DFT results

## low-density a-InGaZnO$_{4}$ (ρ = 5.53 g/cm³), O atom (neighbours Zn at 1.93 Å (which has 3 O), Zn at 1.98 Å (4 O), Zn at 2.07 Å (5 O), In at 2.41 Å (6 O); 4.96 Å from the defect) at an O vacancy holding one H (charge 0; as H on metal; the missing O was bonded to 3 In and 1 Ga; nearest metals Ga at 1.9 Å, In at 2.6 Å, In at 2.6 Å, In at 3.2 Å and Ga at 3.2 Å)
LAK on r²SCAN geometries results
remark: a learned potential made the glass; this form is never the stable one in HSE06
s-like net spin within the atom's PAW radius: 0.003 electrons
on-site p spin magnetisation within the PAW radius: 0.071 electrons